Simulation summary

HSE06 predicts that ScSeF (P63mc) has an electron effective mass of 1.37 m_0.